First-principles data

Task: estimate the HSE06 ΔSCF on r²SCAN+rVV10 geometries result for a C atom (bonded to H, 2 C and Zr; one of 5 alike) of intact adsorbed ZrCp(NMe2)3 on amorphous InGaZnO4 surface at a coverage of 6.9 OH per nm² (surface coverage 0.86 nm⁻²) (remark: its lab check passed, but had no case like this; one small patch, and a learned potential made the glass; the surface is metastable, as it has a lower form; at best metastable, as a reacted form is lower).
Answer: BE(C 1s) relative to E_vac of the surface prior to adsorption (single-line experimental calibration) 290.21 eV